First-principles data

EAM (force field) gives Fe5Mo3 in Im-3m (+2.4% biaxial strain in the (111) plane) an E_strained − E_unstrained of 17.44 meV atom⁻¹ and a mean biaxial stress (tension positive) of 8.656 GPa.

SevenNet-l3i5 (machine-learned potential) gives Ag2Cu2Al3 in I4mm (+1% biaxial strain in the (001) plane, other dimensions held) (remark: doubtful: it relaxed to a cell whose proportions differ from the given one's by over 8%) an E_strained − E_unstrained of 1.982 meV atom⁻¹ and a mean biaxial stress (tension positive) of 2.030 GPa.